Computed values

HSE06 on r²SCAN geometries gives an O atom (neighbours Ga at 1.85 Å (which has 3 O), Zn at 1.93 Å (4 O), In at 2.11 Å (5 O); 3.3 Å from the defect) at an O vacancy holding one H (charge 0; as H on metal; the missing O was bonded to 2 In, 1 Ga and 1 Zn; nearest metals Zn at 1.9 Å, Ga at 2.0 Å, In at 2.5 Å, In at 3.0 Å and In at 3.6 Å) in amorphous In-Ga-Zn oxide (In:Ga:Zn = 3:2:1) (remark: a learned potential made the glass; it may ionize in a larger cell; this form is never the stable one in HSE06) a s-like net spin within the atom's PAW radius of 0.013 electrons and a p-electron spin moment of the atom within its PAW sphere of 0.045 electrons.